r2SCAN gives LaWO4Br (C2/m) an atomic volume of 20.2 Å³ per atom. r2SCAN predicts that Y4CoAg intermetallic (F-43m, #216) has an atomic volume of 24.7 Å³ per atom.